Simulation summary

* C4 K1 Mn1 Sb1 [Immm]: r2SCAN formation energy -0.23 eV per atom
* H2 K2 N2 Ni1 [C2/m], start: HSE06: spin-polarised G₀W₀@HSE06 height of the lowest empty d state above the conduction band bottom from one-shot GW on top of HSE06 0.00 eV
* Ba2 Hf1 Nb1 Te6 [P2₁/m]: r2SCAN density 6.53 g/cm^3, decomposition energy (negative if stable) 72 meV atom⁻¹, atomisation energy per atom 4.29 eV per atom, electronic DOS g(E_F) 0.22 per eV per atom
* N2 Ti1 V1 [Pmmn]: r2SCAN volume per atom 9.3 Å³/atom
* Fe1 O4 Zn3 [P4/mmm]: r²SCAN+U density 6.64 g/cm^3, decomposition energy (negative if stable) 93 meV atom⁻¹
* SiI3 [R-3]: diffusion Monte Carlo on cohesion (with LDA's fixed nodes, against r²SCAN) change in cohesive energy on going from DFT to diffusion QMC 0.04 eV per atom
* Ge1 In2 Ni1 O6 [Pna2₁]: r²SCAN+U formation energy -1.72 eV per atom
* Cu1 Ti3 [Pm3̄n]: r2SCAN calculated energy band gap 0.00 eV